{"compound": "geversite (platinum diantimonide)", "system": "Sn on the Sb site, substitution level 1/16", "method": "PBEsol", "ΔE_sub [eV]": 0.24}
{"compound": "TaMoS4", "space_group": "P-6m2", "system": "Re on the Mo site, substitution level 1/4", "method": "PBE+D3(BJ)", "ΔE_sub [eV]": 1.27}
{"compound": "vacancy-ordered double perovskite rubidium hexabromotellurate", "system": "K on the Rb site, substitution level 1/8", "method": "r2SCAN+D4", "remark": "doubtful: it includes the strain energy of another functional's geometry", "ΔE_sub [eV]": 0.21}
{"compound": "4H-silicon carbide", "system": "P on the Si site (site 2 of 2), biaxial ε∥ = +1.2% on (0001), doping level 1/16", "method": "r2SCAN", "remark": "doubtful: it includes the strain energy of another functional's geometry", "ΔE_sub [eV]": 2.29}
{"compound": "Te5Se", "space_group": "P2", "system": "Bi on the Te site (site 3 of 3), substitution level 1/20", "method": "LDA", "remark": "doubtful: it includes the strain energy of another functional's geometry", "ΔE_sub [eV]": -0.07}
{"compound": "NbMoSe2Te2", "space_group": "P3m1", "system": "Fe on the Mo site, substitution level 1/4", "method": "r2SCAN", "remark": "doubtful: it includes the strain energy of another functional's geometry", "ΔE_sub [eV]": 1.95}
{"compound": "Sn3Ge3N8", "space_group": "Imm2", "system": "Ga substituting for Ge (4-fold site), 1 in 6", "method": "PBE", "remark": "doubtful: it includes the strain energy of another functional's geometry", "ΔE_sub [eV]": 0.27}
{"compound": "Rb2BrI", "space_group": "P4/mmm", "system": "Se on the I site, substitution level 1/8", "method": "PW91", "ΔE_sub [eV]": 2.54}